Simulation summary

Task: estimate the r2SCAN+rVV10//rev-vdW-DF2 result for C2H6* → 2 CH3* on Mo(110) (remark: not checked against measurements).
Answer: ΔEr (each adsorbed species calculated separately) -1.09 eV